ZnInGaO4 in R3m, V on Zn's site, ordered model, charge +1, 2 unpaired electrons
functional: r²SCAN
displacement of V from the lattice site: 0.13 Å